Simulation summary

Crystal	Space group	Case	Functional	Remark	Result	expt.
HfGeSi4N8	R3m	-	DFT (PBEsol)	-	calculated Eg 1.48 eV	-
La	-	(10-10) film, about 10 Å thick	DFT (PBEsol)	-	average DOS within approximately ±0.2 eV of the Fermi level 1.853 states/eV per atom	-
CdO	Fm-3m	(001) surface, 11.8 Å film	r²SCAN+D3(BJ)	-	calculated Eg 0.20 eV	bulk CdO (Fm-3m): optical gap 2.5 eV
As2Se3	C2/m	point defect V_Se^0 (site 1 of 3), in the arsenic-rich limit, using a cell of 30 atoms	DFT-LDA	doubtful: it includes the strain energy of another functional's geometry	formation energy 1.36 eV	-
BaAg2S2	P-3m1	(10-11) surface, 13.5 Å film	HSE06@PBE	-	calculated Eg 1.95 eV	-
L12 Cu3Au	Pm-3m	-	DFT (PBEsol)	-	average DOS within approximately ±0.4 eV of the Fermi level 0.289 states/eV per atom	-
niccolite (NiAs)	-	-	PET-OMat-S (machine-learned potential)	-	formation energy -0.28 eV atom⁻¹	formation enthalpy -73.3 kJ/mol (298.15 K)
TaTiSi2	R-3m	(11-20)-oriented surface, 7.2 Å thick layer	r2SCAN meta-GGA	doubtful: it includes the strain energy of another functional's geometry	surface energy γ 1.91 J/m^2	-